Computed values

Compound & Space group & System & Functional & Shear modulus G [GPa] & Young's modulus [GPa] \\
\hline
GdBO3 & P21/m & - & DFT-r2SCAN & 37 & 101 \\
Tl2GeTe3 & Pnma & - & r²SCAN+rVV10 & 11 & 29 \\
KLi2Be3P3 & P21/m & - & r²SCAN+rVV10 & 31.1 & 76.3 \\
LiCuS & F-43m & - & DFT-PBE & 40 & 101 \\
Er3Mo2B10 & P2/m & - & DFT-PBE & 174 & 407 \\
ReFeP & P-62m & non-spin-polarized & DFT-r2SCAN & 166 & 424 \\
K2PtSiS4 & I4/mcm & - & DFT-r2SCAN & 18 & 46 \\
NiPtTe2 & R3m & - & DFT-r2SCAN & 20 & 52 \\